According to r²SCAN, Sr2ScNbO6 (I4/m) (remark: doubtful) has a hole eff. mass (directional harmonic avg.) of 2.085 m0.

According to PBEsol, Mn2Cu3 (C2/m) has a DOS near EF (about ±0.2 eV) of 0.744 states/eV per atom, a DOS spin polarization near EF of -27.11 % and a maximum site-projected spin moment of 3.030 Bohr magnetons.

According to PBEsol, Co2Ag (I4/mcm) has a volumetric mass density of 9.008 g/cm3, a mean distance to the closest neighbouring atom of 2.260 Å, a unit-cell edge length a of 5.717 Å, a lattice constant c of 5.092 Å and a mean distance d_avg of the 10 nearest atoms from the Ag site of 2.570 Å.

At the r²SCAN level, YScGa4N6 (Cm) (+1.6% biaxial strain in the (100) plane) shows a hole eff. mass (directional harmonic avg.) of 1.304 m0, an E_strained − E_unstrained of 4.523 meV per atom and an average in-plane normal stress (+ tensile, − compressive) of 3.668 GPa.

At the PET-MAD-S 1.6 (machine-learned potential) level, Zn2SnPCl3 (P4/mmm) (remark: without LO-TO splitting) shows a highest-frequency Γ mode without LO–TO splitting of 232 cm⁻¹.

According to PBEsol, TiAl2 (Fm-3m) (on the lattice of PtAl2) has a calculated VBM–CBM gap of 0.00 eV.

At the EAM (force field) level, CoAgAl (P3m1) (remark: without LO-TO splitting) shows a highest-frequency Γ mode without LO–TO splitting of 277 cm⁻¹.

According to PBEsol, GeSi5 (Imm2) has a unit-cell edge length a of 3.868 Å, a lattice constant b of 11.60 Å, a lattice constant c of 5.469 Å, a volumetric mass density of 2.883 g/cm3 and a mean distance to the closest neighbouring atom of 2.358 Å.